Calculated properties

| Formula | Case | Theory | Remark | Result |
|---|---|---|---|---|
| gaseous IrCp(CO)(N2) | name: carbonyl(cyclopentadienyl)(dinitrogen)iridium | B2GP-PLYP-D3(BJ)//ωB97X-D3(BJ) | not checked against measurements | ionisation energy (vertical) 7.30 eV; first adiabatic ionization energy 7.18 eV; adiabatic electron affinity (anion is a weakly bound complex of fragments) 0.23 eV; negative-ion vertical detachment energy (ion made up of loosely held fragments) 2.03 eV |
| gaseous GaMe3(NHMe2) | name: (dimethylamine)trimethylgallium | PBE0-D3(BJ)//ωB97X-D3(BJ) | not checked against measurements | ionisation energy (vertical) 8.49 eV; first adiabatic ionization energy 7.55 eV |
| gaseous SnCl2(PMe3) | name: dichloro(trimethylphosphine)tin | B2GP-PLYP-D3(BJ)//ωB97X-D3(BJ) | not checked against measurements | ionisation energy (vertical) 8.40 eV; first adiabatic ionization energy 7.95 eV; adiabatic electron affinity (EA_a) 0.73 eV; E(neutral) − E(anion) at the anion's equilibrium geometry 2.02 eV |
| gaseous Al(SiH3)2 | name: bis(silyl)aluminium | PBE0-D3(BJ)//ωB97X-D3(BJ) | not checked against measurements | ionisation energy (vertical) 7.25 eV; first adiabatic ionization energy 6.44 eV; vertical EA 1.16 eV; adiabatic electron affinity (EA_a) 1.76 eV; E(neutral) − E(anion) at the anion's equilibrium geometry 2.23 eV |
| gaseous IrS | name: iridium monosulfide | B2GP-PLYP-D3(BJ)//ωB97X-D3(BJ) | not checked against measurements | ionisation energy (vertical) 8.89 eV; first adiabatic ionization energy 8.89 eV; vertical EA 1.82 eV; adiabatic electron affinity (EA_a) 1.83 eV; E(neutral) − E(anion) at the anion's equilibrium geometry 1.83 eV |
| gaseous ZrI4 | name: zirconium tetraiodide | PBE0-D3(BJ)//ωB97X-D3(BJ) | - | ionisation energy (vertical) 9.17 eV |
| gaseous CrF2 | name: chromium difluoride | ωB97M-V//ωB97X-D3(BJ) | not checked against measurements | ionisation energy (vertical) 10.07 eV; first adiabatic ionization energy 9.74 eV; vertical EA 1.01 eV; adiabatic electron affinity (EA_a) 1.53 eV; E(neutral) − E(anion) at the anion's equilibrium geometry 1.76 eV |
| gaseous MoF2Cl | name: chlorodifluoromolybdenum | ωB97M-V//ωB97X-D3(BJ) | not checked against measurements | ionisation energy (vertical) 9.68 eV; first adiabatic ionization energy 9.28 eV; vertical EA 1.24 eV; adiabatic electron affinity (EA_a) 1.69 eV; E(neutral) − E(anion) at the anion's equilibrium geometry 2.62 eV |
| gaseous InMe(Me-amd) | name: (N,N'-dimethylacetamidinato)(methyl)indium | B2GP-PLYP-D3(BJ)//ωB97X-D3(BJ) | not checked against measurements | ionisation energy (vertical) 6.43 eV; first adiabatic ionization energy 5.36 eV; vertical EA 0.65 eV; adiabatic electron affinity (EA_a) 1.21 eV; E(neutral) − E(anion) at the anion's equilibrium geometry 1.55 eV |
| gaseous ZrCp2 | name: bis(cyclopentadienyl)zirconium | ωB97M-V//ωB97X-D3(BJ) | not checked against measurements | ionisation energy (vertical) 5.26 eV; first adiabatic ionization energy 5.20 eV; vertical EA 0.17 eV; adiabatic electron affinity (EA_a) 0.27 eV; E(neutral) − E(anion) at the anion's equilibrium geometry 0.21 eV |
| gaseous GaCl2 | name: gallium dichloride | CCSD(T)//ωB97X-D3(BJ) | not checked against measurements | ionisation energy (vertical) 9.28 eV; first adiabatic ionization energy 8.12 eV; vertical EA 2.49 eV; adiabatic electron affinity (EA_a) 3.10 eV; E(neutral) − E(anion) at the anion's equilibrium geometry 3.72 eV |
| gaseous 4-FC6H4NH2 | name: 4-fluoroaniline | PBE0-D3(BJ)//ωB97X-D3(BJ) | - | ionisation energy (vertical) 7.89 eV; first adiabatic ionization energy 7.50 eV |
| gaseous HfF2(NH3) | name: amminedifluorohafnium | B2GP-PLYP-D3(BJ)//ωB97X-D3(BJ) | not checked against measurements; the spin-orbit correction may lower a closed shell slightly too much | ionisation energy (vertical) 6.34 eV; first adiabatic ionization energy 5.96 eV; vertical EA 0.16 eV; adiabatic electron affinity (anion is a weakly bound complex of fragments) 0.13 eV |
| gaseous SiMe2I | name: iododimethylsilicon | r²SCAN-D4//ωB97X-D3(BJ) | not checked against measurements | ionisation energy (vertical) 7.64 eV; first adiabatic ionization energy 6.71 eV; vertical EA 0.79 eV; adiabatic electron affinity (EA_a) 1.60 eV; E(neutral) − E(anion) at the anion's equilibrium geometry 2.21 eV |
| gaseous thiophene | - | CCSD(T)//ωB97X-D3(BJ) | - | ionisation energy (vertical) 9.12 eV; first adiabatic ionization energy 8.84 eV |
| gaseous Rh(SiH3)(CO) | name: carbonyl(silyl)rhodium | B2GP-PLYP-D3(BJ)//ωB97X-D3(BJ) | not checked against measurements | ionisation energy (vertical) 8.38 eV; first adiabatic ionization energy 8.02 eV; vertical EA 0.69 eV; adiabatic electron affinity (EA_a) 1.26 eV; E(neutral) − E(anion) at the anion's equilibrium geometry 3.00 eV |